Computed values

We ran DFT-PBEsol on SrRuO3 (strontium ruthenium oxide) [R-3c, #167] and found that its EPC constant λ for minority-spin electrons is 0.46 and its electron–phonon transport coupling constant λtr for minority-spin carriers is 0.52.